Task: estimate the CHGNet 0.3.0 (machine-learned potential) result for Nb3Ta2Ti (space group No. 123) (under uniaxial strain of +3% in the [110] direction).
Answer: strain energy per atom 2.304 meV per atom and uniaxial stress (tension positive) 1.505 GPa

Q: What does PET-OMAD-S+D3(BJ) (machine-learned potential) give for ordered Zn1.5Cd0.5OS (space group No. 5) (biaxially strained by +3% in the (001) plane, cell otherwise fixed)?
A: The strain energy per atom is 18.29 meV per atom and the mean in-plane stress (negative in compression) is 5.828 GPa.